With r²SCAN, we obtain for an In atom (neighbours O at 2.08, 2.09, 2.11, 2.17 and 2.28 Å; H at 2.02 Å; nearest metal Ga at 2.99 Å; 2.02 Å from the defect) at an O vacancy holding two H (charge +1; as two H on metals; the missing O was bonded to 3 In and 1 Zn; nearest metals Zn at 1.7 Å, In at 2.3 Å, In at 2.3 Å, In at 2.5 Å and Zn at 3.0 Å) in amorphous InGaZnO4 (remark: a learned potential made the glass; the structure isn't a minimum in HSE06; this method's Ga and In couplings were 30 to 70% too small in two measured radicals; the isotropic part lacks core polarization; this form is never the stable one in HSE06) an isotropic ¹¹⁵In hyperfine coupling of -125 MHz, a principal ¹¹⁵In hyperfine value (smallest in size) of -101 MHz, a principal ¹¹⁵In hyperfine value (middle in size) of -135 MHz and a principal ¹¹⁵In hyperfine value (largest in size) of -139 MHz.